{"formula": "tin monoxide (SnO)", "sg": "R-3", "case": "(11-20) facet", "xc": "r²SCAN", "surface energy [J/m^2]": 0.33}
{"formula": "TlGaGeSiO6", "sg": "I41/a", "case": "temperature: 300", "xc": "Boltzmann equation in r2SCAN", "Tr(κ_L)/3 at 300 K from DFT (r2SCAN) and the Boltzmann transport equation [W/(m K)]": 0.74, "minimum over directions of the lattice thermal conductivity κ_l at 300 K from r2SCAN Boltzmann transport [W/(m K)]": 0.71, "highest-to-lowest directional ratio of lattice thermal conductivity κ_l at 300 K obtained by solving the BTE with r2SCAN force constants": 1.11, "r2SCAN average phonon linewidth-to-frequency ratio at 300 K [%]": 7.4, "proportion of the phonon thermal conductivity due to interband tunnelling at 300 K in r2SCAN [%]": 76}
{"formula": "InSiS3(0001)", "sg": "P-31m", "xc": "r2SCAN+rVV10", "surface energy [J/m^2]": 0.13}
{"formula": "tungsten trioxide (WO3)", "sg": "P6", "case": "temperature: 300", "xc": "r²SCAN", "max. principal κ_L (300 K, BTE, r2SCAN) [W/(m K)]": 9.10, "isotopically pure average lattice thermal conductivity at 300 K (r2SCAN, BTE) [W/(m K)]": 4.93, "Γ_4ph/Γ_total of heat-carrying phonons at 300 K (r2SCAN, BTE) [%]": 6.3, "κ-weighted median phonon MFP (r2SCAN, BTE, 300 K) [nm]": 20.7, "r2SCAN phonon thermal conductivity in the a direction at 300 K from Boltzmann transport theory [W/(m K)]": 2.72, "lattice thermal conductivity along the b axis at 300 K (BTE, r2SCAN) [W/(m K)]": 2.72}
{"formula": "Dy-Ga-Sn compound Dy3Ga2Sn3", "sg": "P-62m", "xc": "r²SCAN", "energy relative to competing phases [meV per atom]": 9}
{"formula": "Zr4Pt2N (zirconium platinum nitride)", "sg": "Fd-3m", "case": "(210) facet", "xc": "r²SCAN", "surface energy [J/m^2]": 2.20}
{"formula": "Ge2AsTe2", "sg": "R3m", "xc": "rev-vdW-DF2", "ρ [g/cc]": 6.00, "energy relative to competing phases [meV per atom]": 30}
{"formula": "Rb2(OH)I", "sg": "P4mm", "xc": "r2SCAN+rVV10", "ρ [g/cc]": 3.42, "energy relative to competing phases [meV per atom]": 46, "cohesion energy [eV/atom]": 3.17}
{"formula": "PtIrTe2 (platinum iridium telluride)", "sg": "R3m", "xc": "r2SCAN+D4", "E_f [eV/atom]": -0.15}
{"formula": "Cs2AlOHF5", "sg": "C2/m", "xc": "r2SCAN+rVV10", "incompressibility [GPa]": 34}
{"formula": "Mg-Au-Ga compound MgAuGa", "sg": "P-62m", "case": "(20-21) facet", "xc": "r2SCAN+rVV10", "surface energy [J/m^2]": 1.16}
{"formula": "LaCr3O6", "sg": "Cmcm", "xc": "r2SCAN+U", "incompressibility [GPa]": 140}